Computed values

Formula	Space group	Case	Method	Remark	Result
alpha-sodium azide (1 0 0) surface	-	d_slab = 11.8 Å	DFT-PBEsol	-	mean NN distance 1.501 Å; z_max − z_min of the slab's atomic positions 9.688 Å; shortest nearest-neighbor distance 1.176 Å
villiaumite (sodium fluoride)	-	Li(i)^0, F-rich limit, 32-atom supercell	DFT-PBEsol	-	E_f 2.03 eV
orthorhombic Mg3FeF8	Cmmm	-	hybrid DFT (HSE06)	doubtful	calculated max. energy gap near EF 4.393 eV
cubic Li2AgPb (1 1 0) surface	F-43m	d_slab = 9.4 Å	PET-MAD-S 1.6 (machine-learned potential)	-	surface formation energy 0.61 J/m2
orthorhombic TiHfO4	Pmma	Ti(Hf)^0, pure-element reservoirs, 24-atom supercell	PET-OMat-S+D3(BJ) (machine-learned potential)	-	E_f 1.10 eV
hexagonal InGaO3 (10-10) surface	-	d_slab = 8.6 Å	HSE06@PBE	-	VBM depth below vacuum 7.38 eV
Pt2CuAl	P4/mmm	Ag substituting for Pt, 1 in 16	DFT (LDA)	-	a 3.924 Å; lattice constant c 3.489 Å; average of the 12 shortest interatomic distances from the doping site 2.694 Å; relative change in mean atomic volume 0.401 %
monoclinic HfTa2Mo2C5	C2/m	-	MACE-MPA-0 (machine-learned potential)	-	frequency of the lowest Γ-point optical mode (negative values denote imaginary frequencies) 67.94 cm⁻¹